Formula	Symmetry	Case	Method	Remark	Workfunction [eV]
HfTiNiSi3 (010)	No. 38	thickness t = 3.7 Å	r2SCAN meta-GGA	-	4.13
MgCoZn12 (110)	No. 12	thickness t = 11.7 Å	r2SCAN meta-GGA	-	4.38
W3MoCr2 (110)	No. 123	thickness t = 8.6 Å	BLYP	-	4.05
Hf2NbC3 (001)	No. 139	thickness t = 13.6 Å	HSE06 hybrid DFT	doubtful	3.44
SrSn2Te3 (010)	No. 12	thickness t = 6.8 Å	N12	-	4.59
MgPd5Ag4 (110)	No. 123	thickness t = 6.7 Å	r2SCAN meta-GGA	doubtful: the cells may differ in a second way, such as a distortion that only some of them made, so their differences needn't come from the stated change	4.70
SrScPd2Al (100)	No. 119	thickness t = 6.4 Å	DFT (PBEsol)	-	3.55
InSnSb	R3m	(11-20) surface, 8.5 Å film	r2SCAN meta-GGA	-	4.42
Sc4Ni5Zn (110)	No. 123	thickness t = 4.4 Å	HSE06 hybrid DFT	-	3.46
SrAuIn (010)	No. 62	thickness t = 4.7 Å	HSE06 hybrid DFT	-	2.99
YAu4 (100)	No. 12	thickness t = 10.0 Å	r2SCAN+SOC	-	4.58
BiTeS2O (100)	No. 129	thickness t = 11.8 Å	r2SCAN meta-GGA	-	4.87